DFT results

Within optB88-vdW//rev-vdW-DF2, N2(ads) on Ru(10-11) (remark: the same calculation in rev-vdW-DF2 missed its lab check on binding energies) is found to have a harmonic ΔG_ads at 200 °C, 10 Pa of 0.37 eV, a harmonic ΔG_ads at 300 °C, 10 Pa of 0.61 eV and a harmonic ΔG_ads at 400 °C, 10 Pa of 0.86 eV.